Calculated properties

pristine monoclinic HfO2(-111), C atom (bonded to 2 H, C and Al; C-C 1.54 Å, C-Al 1.98 Å) of intact adsorbed AlEt3, θ = 0.76 nm⁻²; r²SCAN ΔSCF on r²SCAN+rVV10 geometries (remark: its lab check passed, but had no case like this); C 1s core-electron binding energy (CEBE) from the adsorbate-free substrate's vacuum level on a scale anchored to one measured line: 288.12 eV